First-principles data

tetragonal hafnium ruthenium silicide (Hf2RuSi2) in P4/mbm, tetragonal, (100) face, 18.8 Å thick film
functional: r2SCAN+SOC
remark: doubtful: it includes the strain energy of another functional's geometry
surface energy: 2.46 J/m2